Computed values

PET-OMat-S (machine-learned potential) predicts that ordered RbLiS₀.₅Te₀.₅ (P4mm) has an elastic constant C44 of 10.81 GPa, a Poisson's ratio (Hill average) of 0.247, a longitudinal speed of sound in a polycrystal of 3.334 km/s, a transverse speed of sound in a polycrystal of 1.933 km/s and an elastic Debye temperature of 209.2 K.
HSE06 gives neutral antisite Co on the Ga sublattice in Co₃Ga₃Ge (R3̄m) (vs. pure elements, 28 atoms/cell) (remark: doubtful: it includes the strain energy of another functional's geometry) a defect formation energy of -0.09 eV.
r2SCAN gives a sheet of Mo2Te3Se (remark: doubtful) an electron affinity of 3.79 eV.
r2SCAN predicts that Cs₂UBr₆ (Fm3̄m) has a largest spin moment on one atom of 2.109 μB.
r2SCAN predicts that a neutral Sn vacancy in Co₂AuSn (Pmmm) (in-plane biaxial strain of +1%, (100)-oriented ({110} in the tetragonal setting), supercell size 32 atoms) (remark: doubtful: the cell isn't fully relaxed) has a density of states within about 0.4 eV of the Fermi level of 0.641 states/eV per atom, a spin polarisation near the Fermi level of -50.73 %, a net spin moment of the cell of 26.6 μB and a largest spin moment on one atom of 2.004 μB.
PBEsol predicts that Sn at the Tl position in YPdTl (P31m) (1 of 9 replaced) has a density of states within about 0.4 eV of the Fermi level of 0.587 states/eV per atom.
optB88-vdW gives a (010)-oriented GeS₂ surface (Fdd2) (slab thickness = 20.7 Å) an ionization energy of 6.37 eV.
rev-vdW-DF2 predicts that OsHBr₄Cl₂ (P1̄) has a net moment of 0.35 μB/atom.
rev-vdW-DF2 gives a two-dimensional crystal of InSbGeTe₄ (R3m) (2-layer-thick film) (remark: doubtful) an electron affinity of 4.59 eV.
mBEEF gives Ta substituting for Nb in Ti2NbMo5 (I4/mmm) (1 in 4) a density of states within about 0.4 eV of the Fermi level of 0.956 states/eV per atom.
PBEsol predicts that SrBiAsS₆ (P312) (remark: doubtful: the cell and its end members may not have kept one structure) has an energy of mixing from SrBi2S6 and SrAs2S6 in the P-31m structure of 11.71 meV/atom.
HSE06 gives GaB₄As₂P₂Sb (P1) a mean distance from As to its 3 nearest neighbours of 2.088 Å.